First-principles data

formula	case	method	remark	energy of solution of bixbyite Gd₂O₃ with formation of monoclinic HfO₂ [eV per Gd]	abs. change in face-to-face E_vac offset (doped vs. undoped) [eV]
free-standing (-111) slab of monoclinic (P21/c) Hf₀.₅Zr₀.₅O₂ with 6 cation layers	Hf and Zr in alternate planes, bare, doped with 2 Gd for Hf and 1 O vacancy per 44 Å² cell, dopants in the middle layers	LDA on r2SCAN+rVV10 geometries	not checked against measurements	0.639	0.45